DFT results

According to AM05, Al2Cu(110) surface in No. 47 (4.3 Å thick layer) has a work function φ of 4.2 eV.
At the DFT (LDA) level, an ultrathin sheet of Ni2SbPS6 in No. 157 (number of layers: 2) (remark: doubtful) shows a work function φ of 5.4 eV.
According to DFT-PBEsol, ordered Ga0.8Al0.2Bi(100) surface in No. 44 (6.7 Å thick layer) has a work function φ of 4.4 eV.
At the DFT-PBE level, a (111) film of Ti (about 14 Å thick, with Nb for the outermost Ti) shows a work function φ of 4.8 eV.
According to DFT-PBE, the (11-20) surface of TiTaSi2 in P-6m2 (4.4 Å film) has a work function φ of 3.2 eV.
According to DFT-PBEsol, SrCu2Sb2(100) surface in No. 129 (4.5 Å thick layer) has a work function φ of 3.9 eV.
According to DFT (LDA), a film with its surfaces parallel to the (001) planes of MgCuAl2 (thickness ≈ 11 Å, Tl substituted for the outermost Al) has a work function φ of 4.3 eV.
According to DFT-PBEsol, L10 NiFe(110) surface in No. 123 (5.2 Å thick layer) has a work function φ of 4.8 eV.
According to DFT-r2SCAN, OsGa3(001) surface in No. 136 (6.7 Å thick layer) has a work function φ of 4.7 eV.
According to DFT-PBE, VPtNi(010) surface in No. 44 (9.1 Å thick layer) has a work function φ of 4.6 eV.
At the DFT-PBEsol level, WCrGe2Si2(010) surface in No. 38 (9.1 Å thick layer) (remark: doubtful) shows a work function φ of 4.5 eV.
At the DFT-PBE level, the (001) surface of Nb3Au2 in I4/mmm (22.7 Å film) shows a work function φ of 4.8 eV.